Computed values

tetragonal Ta4Rh5In in P4/mmm by HSE → calculated band gap 0.00 eV
trigonal Li2BaMnV2O8 in P-3, neutral vanadium-on-lithium antisite, 42-atom host supercell by DD-r²SCANH → calculated widest gap in the density of states around EF 1.727 eV, calculated energy of the lowest unoccupied state relative to the highest occupied state 0.983 eV, total magnetization of the cell 19 Bohr magnetons, maximum atom-resolved spin moment 4.418 Bohr magnetons
tetragonal Sr2AuAg3Al4 in P-4m2, neutral V_Al (site 1 of 3), 30-atom host supercell by r²SCAN → density of states within about 0.4 eV of the Fermi energy 0.476 states/eV per atom
monoclinic LaY2Ir7Cu2 in C2/m, Lu_Y, site fraction 1/6 by BEEF-vdW → density of states within about 0.4 eV of the Fermi energy 0.733 states/eV per atom